a-InGaZnO4 at a low density of 5.53 g/cm³, O atom (bonded to 2 Ga and 1 Zn; 2.35 Å from the defect) at an O vacancy holding one H (charge -1; as H on metal; the missing O was bonded to 1 In and 2 Ga; nearest metals Ga at 1.6 Å, In at 2.1 Å, Ga at 2.5 Å, Zn at 3.4 Å and In at 3.5 Å)
functional: HSE06 on r2SCAN geometries
remark: such values missed their lab check; a learned potential made the glass; metals trap two of the electrons, and in HSE06 such forms are almost never as stable as charge +1; includes a lasting rearrangement of the glass
¹⁷O C_Q: 5.30 MHz